{"compound": "WC", "space_group": "P-6m2", "system": "Zn migration by the vacancy mechanism, on W's site, paired with a vacancy of W", "method": "PBEsol on r2SCAN geometries", "remark": "not checked against measurements", "E_b(solute–vacancy), with E_b > 0 for attraction [eV]": 0.59}
{"compound": "OsAl", "space_group": "Pm-3m, #221", "system": "Hf diffusion via vacancies, substitutional on the Al site, paired with V_Al", "method": "optB86b-vdW on r2SCAN geometries", "remark": "not checked against measurements; in the lowest pair an atom of Os has filled the Al vacancy and left its own site empty", "E_b(solute–vacancy), with E_b > 0 for attraction [eV]": 0.16}